With r2SCAN+rVV10, we obtain for the reaction O-H* + GaCl3 → O-GaCl2* + HCl (first ligand exchange) on SiO$_{2}$(101) (α-cristobalite, 4.9 single silanols/nm²) (lateral cell size 1.63 nm²) (remark: not checked against measurements) an adsorption energy before reaction (negative if bound) of -1.31 eV, a reaction energy (from the separated reactants to the separated products) of -0.54 eV, a reaction energy (from the separated reactants to the adsorbed products, before desorption) of -0.94 eV and a desorption energy of the gaseous product of 0.40 eV. With HSE06-D3(BJ)//r2SCAN+rVV10 with a ωB97M-V cluster correction, we obtain for the reaction N-H* + ZnMe2 → N-ZnMe* + CH4 (first ligand exchange) on β-Si$_{3}$N$_{4}$(0001) with respective NH$_{2}$ and NH surface densities of 6.0 and 6.0 nm⁻² (lateral cell size 1.50 nm²) (remark: not checked against measurements) an adsorption energy before reaction (negative if bound) of -0.61 eV, a reaction energy (from the separated reactants to the separated products) of -0.81 eV, a reaction energy (from the separated reactants to the adsorbed products, before desorption) of -0.97 eV and a desorption energy of the gaseous product of 0.15 eV. Calculations on the etch step (*Si)2(*SiCl)Si• + Cl2(g) → (*Si)2(*SiCl)SiCl + Cl(g) (the dangling bond taking Cl from Cl2) on (100) silicon with a 2×1 dimer reconstruction and every dimer atom singly Cl-terminated (1.18 nm² slab model) with r2SCAN+rVV10 (remark: not checked against measurements; without the halogen atom's spin-orbit coupling) yield an adsorption energy before reaction (negative if bound) of -0.32 eV and a reaction energy (from the separated reactants to the separated products) of -1.64 eV. With r2SCAN+rVV10, we obtain for the etch step (*Ge)2(*GeH)GeH + N2O(g) → (*Ge)2GeH-O-*GeH + N2(g) (N2O inserting O into the Ge-Ge dimer bond) on (100) germanium with a 2×1 dimer reconstruction and every dimer atom singly H-terminated (1.28 nm² slab model) (remark: not checked against measurements) an adsorption energy before reaction (negative if bound) of -0.15 eV, a reaction energy (from the separated reactants to the separated products) of -2.86 eV, a reaction energy (from the separated reactants to the adsorbed products, before desorption) of -2.97 eV and a desorption energy of the gaseous product of 0.10 eV.